1. RuRh₄ (101) surface in I4/m: r2SCAN meta-GGA WF 4.50 eV
2. Bi2WO4(TeO3)2 in C2/c: r2SCAN+rVV10 calculated minimum direct energy gap 3.26 eV
3. Zr15OsO32 in P1: r2SCAN meta-GGA volume per atom 11.8 Å³ per atom
4. Cu₂MgIn₂S₅ in Cm: HSE06 hybrid DFT volume per atom 21.8 Å³ per atom